MnRe3Ga4Si4 in I4mm, +3% uniaxial strain along [110] | DFT (r2SCAN) | mean transverse normal strain -0.695 %
Mg6SSe5 in C2/m | DFT (PBEsol) (remark: without LO-TO splitting) | maximum zone-center phonon frequency (no LO-TO splitting) 334 cm⁻¹
ZrAuCu4 in F-43m | EAM (force field) | volume 14 Å³/atom
trigonal Th$_{2}$NBiO in P3m1 | DFT (PBEsol) | heat of formation -2.0 eV atom⁻¹
trigonal In$_{2}$AlNAs$_{2}$ in P3m1 | rSCAN | heat of formation -0.3 eV atom⁻¹
PdZn3 in P63/mmc | hybrid DFT (HSE06) | volume 14 Å³/atom
tetragonal MgY$_{2}$GeN$_{4}$ in I$\bar{4}$2m | PET-OMat-S (machine-learned potential) | heat of formation -1.0 eV atom⁻¹
LuO in P63/mmc | DFT (PBEsol) | DOS within ~0.2 eV of E$_{F}$ 0.279 states/eV per atom | Fermi-surface average of v$_{F}$ 4.545 10⁵ m/s | directionally averaged bare plasma frequency 5.122 eV | in-plane Drude plasma frequency 3.865 eV | bare c-axis plasma frequency ω$_{p}$,c 6.989 eV | ⟨ρλ⟩ (orientational average) 12.47 10⁻¹⁶ Ω m²
monoclinic ordered KLiCdSe$_{1.5}$S$_{0.5}$ in C2, on the lattice of Rb2Li2Cd2Se3S | HISS+SOC | theoretical E$_{gap}$ 2.8 eV
MgAl2O4 spinel in Fd-3m, -4.5% uniaxial strain along [111], other dimensions held | DFT (r2SCAN) | E$_{strained}$ − E$_{unstrained}$ 26.39 meV/atom | uniaxial tensile stress (negative in compression) -19.93 GPa
CoNiCd2 in P4/mmm | optB88-vdW | theoretical E$_{gap}$ 0.0 eV
monoclinic K$_{2}$TeBr$_{3}$Cl$_{3}$ in Cm | HSE12 (remark: doubtful) | conduction-band effective mass 0.75 m_e
hexagonal MgSn$_{5}$ in P$\bar{6}$2m | DFT (PBEsol) | volume 25 Å³/atom
trigonal ordered HfS$_{0.5}$SeTe$_{0.5}$ in P3m1 | r2SCAN+D3(BJ) | volume 26 Å³/atom
orthorhombic HgCd$_{2}$Sn$_{2}$Te$_{5}$ in Imm2, on the lattice of HgPb2Sn2Te5 | r2SCAN+SOC | theoretical E$_{gap}$ 0.0 eV
rhombohedral ScZn$_{3}$GaS$_{6}$ in R3m | r2SCAN+D3(BJ) | theoretical E$_{g}$ (direct) 0.166 eV
hexagonal LaPt$_{3}$Al$_{2}$ in P6/mmm | vdW-DF-C09 | DOS within ~0.2 eV of E$_{F}$ 0.332 states/eV per atom
rhombohedral ordered In$_{0.2}$Ga$_{0.8}$As in R3m | PET-OMat-S (machine-learned potential) | volume 25 Å³/atom
RuZr in R-3m | PET-OMAD-S (machine-learned potential) | Poisson's ratio (Voigt–Reuss–Hill average) 0.316 | speed of sound (longitudinal, polycrystalline) 5.500 km/s | transverse acoustic velocity v$_{T}$ in polycrystalline form 2.854 km/s | θ$_{D}$^el 371.0 K
cubic Rb$_{2}$NaIrO$_{6}$ in Fm$\bar{3}$m | SevenNet-0 (machine-learned potential) | speed of sound (longitudinal, polycrystalline) 3.479 km/s | transverse acoustic velocity v$_{T}$ in polycrystalline form 1.846 km/s | θ$_{D}$^el 245.0 K
orthorhombic Ba$_{2}$MgInZn$_{2}$Ga$_{4}$ in C222, -1.5% biaxial strain in the (001) plane | DFT (r2SCAN) | unit cell dimension a 6.374 angstrom | b lattice parameter 11.13 angstrom | unit-cell parameter c 6.550 angstrom | crystal density 5.886 g/cm^3 | ⟨d$_{NN}$⟩ 2.807 angstrom | shortest bond length from Ba to its first coordination sphere 3.425 angstrom
Ag4TeSe in P21 | r2SCAN+D4 (remark: doubtful: it includes the strain energy of another functional's geometry) | heat of formation -0.1 eV atom⁻¹
rhombohedral ZnSc$_{2}$O in R3m, on the lattice of MgSc2O | SevenNet-l3i5 (machine-learned potential) | min. optical phonon freq. at Γ (imag. as negative) 82.80 cm⁻¹
triclinic MgGa$_{2}$S$_{3}$Se in P1 | hybrid DFT (HSE06) | theoretical E$_{gap}$ 3.6 eV